| formula | symmetry | case | theory | remark | result |
|---|---|---|---|---|---|
| AlYGe2O7 | #5 | neutral V_Ge defect, 33-atom simulation cell, with respect to the elemental phases | GGA-PBEsol | - | formation energy 11.16 eV |
| Al2PSb | R3m | (11-20) surface, 4.1 Å film | r²SCAN+D3(BJ)-ATM+SOC | - | electron affinity χ 3.67 eV |
| SnCoFeTi (110) | #216 | d_slab = 6.3 Å | GGA-PBEsol | doubtful | net magnetic moment μ 0.09 μ_B/atom |
| ordered SnS0.5Se1.5 | #1 | Te_Se defect (site 5 of 6), 1/12 substitution | r²SCAN+D3(BJ) | - | a-axis lattice constant 3.807 Å; cell length b 6.581 Å; unit-cell parameter c 13.03 Å; ⟨dNN⟩ (dopant site, 3-fold coordination) 2.875 Å; relative change in mean atomic volume 1.958 % |